Computed values

## monoclinic BaCaZn (C2/m), (110) slab, 8.5 Å thick layer
PET-MAD-S 1.6 (machine-learned potential) results
surface energy per unit area: 0.5 J m-2

## HfFePtAl (F-43m)
HSE06 results
calculated E_gap: 0.0 eV

## spinel MnO2, (001) slab, 8.0 Å thick layer
HSE06 results
remark: not the ground state
average distance from each atom to its closest neighbor: 1.830 angstrom
film thickness (nucleus to nucleus): 6.202 angstrom
shortest interatomic distance: 1.786 angstrom

## trigonal Cs2Y2S3Te (P3m1)
vdW-DF2 results
remark: doubtful: it includes the strain energy of another functional's geometry
formation enthalpy: -1.9 eV atom⁻¹

## monoclinic In3BiTe (P21/m), (010) slab, 7.1 Å thick layer
GGA-PBEsol results
average distance from each atom to its closest neighbor: 2.941 angstrom
film thickness (nucleus to nucleus): 5.082 angstrom
shortest interatomic distance: 2.826 angstrom

## rhombohedral GaP (R-3m), (0001) slab, 6.4 Å thick layer
r²SCAN results
average distance from each atom to its closest neighbor: 2.240 angstrom
film thickness (nucleus to nucleus): 5.253 angstrom
shortest interatomic distance: 2.240 angstrom

## orthorhombic Sr3Cu2Ge3 (Cmcm), neutral Ge self-interstitial (Ge(i)), relative to the pure elements, supercell of 32 atoms
r2SCAN+D3(BJ) results
defect formation energy: 0.2 eV

## orthorhombic MgCdSe2 (Pmc21), Cd-site Zn (Zn(Cd)), 1/8 substitution
HSE06 results
remark: doubtful: it includes the strain energy of another functional's geometry
substitution energy: -0.2 eV

## orthorhombic Mg2TeS (Cmmm)
SOGGA results
formation enthalpy: -1.0 eV atom⁻¹

## monoclinic Ge3SSeTe (Cm), neutral missing Se atom (v(Se)), relative to the pure elements, supercell of 24 atoms
MACE-MPA-0 (machine-learned potential) results
defect formation energy: 1.8 eV

## trigonal Fe2Co2PtNi (P-3m1), (11-20) slab, 8.1 Å thick layer
HSE06 results
calculated E_gap: 0.0 eV

## B11 TiAu (P4/nmm), (100) slab, 9.9 Å thick layer
LDA results
work function Φ: 4.1 eV